compound, system, theory, remark, result
amorphous 3:1:2 indium-gallium-zinc oxide, "Zn atom (neighbours O at 1.91, 1.91, 2.09 and 2.21 Å; nearest metal Ga at 3.12 Å; 2.15 Å from the defect) at an O vacancy (charge +2; the missing O was bonded to 2 In and 1 Zn; nearest metals Zn at 2.2 Å, In at 2.3 Å, In at 2.4 Å, Zn at 2.7 Å and In at 3.0 Å)", HSE06 ΔSCF on r2SCAN geometries, "not checked against measurements; a learned potential made the glass; includes a lasting rearrangement of the glass; without the cell's charged background, about 0.2 eV higher per unit of positive charge", "EB(Zn 2p) − ⟨EB(Zn 2p, defect-free film)⟩ 0.20 eV"
amorphous 2:3:1 indium-gallium-zinc oxide, nearest metal to an H on metal at interstitial H (charge -1), LAK ΔSCF on r2SCAN geometries, "not checked against measurements; a learned potential made the glass; without the cell's charged background, about 0.2 eV higher per unit of positive charge; some sites include a lasting rearrangement of the glass; most sites probably have a lower form", "avg. ΔBE(Zn 2p) (6 Zn sites, vs. mean Zn BE of the defect-free film) -0.03 eV; lowest Zn 2p chemical shift from the mean zinc binding energy in the defect-free film (6 sites where the atom is zinc) -0.40 eV; shift in Zn 2p core-electron binding energy (ΔCEBE) from the Zn average of the film without defects, maximum of 6 zinc sites 0.65 eV; Zn 2p core-level binding energy shift relative to the Zn average in the defect-free film, averaged over the 3 sites bonded to 3 O and 1 H 0.24 eV; Zn 2p core-level binding energy shift relative to the Zn average in the defect-free film, averaged over the 3 sites bonded to 4 O and 1 H -0.30 eV"
amorphous ternary oxide containing gallium and zinc in a mole ratio of 1 to 2, "Zn atom (with a share of the trapped electrons; neighbours O at 1.97, 2.06 and 2.23 Å; nearest metal Ga at 2.57 Å; 3.48 Å from the defect) at an O vacancy holding one H (charge -1; as H on metal; the missing O was bonded to 1 Ga and 3 Zn; nearest metals Zn at 1.8 Å, Zn at 1.9 Å, Ga at 2.3 Å, Zn at 2.4 Å and Zn at 3.3 Å)", LAK ΔSCF on r2SCAN geometries, "not checked against measurements; a learned potential made the glass; metals trap two of the electrons, and in HSE06 such forms are almost never as stable as charge +1; includes a lasting rearrangement of the glass; without the cell's charged background, about 0.2 eV higher per unit of positive charge", "EB(Zn 2p) − ⟨EB(Zn 2p, defect-free film)⟩ 0.19 eV"
amorphous 3:1:1 indium-gallium-zinc oxide, metal atom (of those within 4 Å) whose 1s level changes most at an O vacancy (charge +2), LAK ΔSCF on r2SCAN geometries, "not checked against measurements; a learned potential made the glass; without the cell's charged background, about 0.2 eV higher per unit of positive charge; some sites include a lasting rearrangement of the glass", "avg. ΔBE(Zn 2p) (8 Zn sites, vs. mean Zn BE of the defect-free film) 0.63 eV; lowest Zn 2p chemical shift from the mean zinc binding energy in the defect-free film (8 sites where the atom is zinc) 0.14 eV; shift in Zn 2p core-electron binding energy (ΔCEBE) from the Zn average of the film without defects, maximum of 8 zinc sites 0.97 eV; ΔEB(Zn 2p) relative to the Zn average in the defect-free film (mean of the 3 sites coordinated to 3 O) 0.75 eV; ΔEB(Zn 2p) relative to the Zn average in the defect-free film (mean of the 5 sites coordinated to 4 O) 0.56 eV"